With HSE06, we obtain for VMoN₂ (vanadium molybdenum nitride) (P3̄m1) a ΔEf of -0.77 eV per atom.
With r2SCAN+D3(BJ), we obtain for 2H-NbS₂ (P6₃/mmc) ((0001) biaxial strain, ε = +2.4%) a computed Eg of 0.00 eV. In experiments on unstrained NbS2 (2H, P63/mmc), the band gap is 0 eV (a metal, no gap).